Computed values

1. NbPtS3Se (space group Pm): rev-vdW-DF2 mean density of states in a window of roughly ±0.4 eV centred on E_F 0.422 states/eV per atom
2. MnSn2 (space group I4/mcm): DFT-LDA mean density of states in a window of roughly ±0.4 eV centred on E_F 0.736 states/eV per atom, spin polarization P close to the Fermi level -23.69 %, highest spin moment of any atom 2.453 μ_B [measured: ordered moment = 2.36 μB (CuAl2 (C16) type, for Mn, 77 K, neutron diffraction)]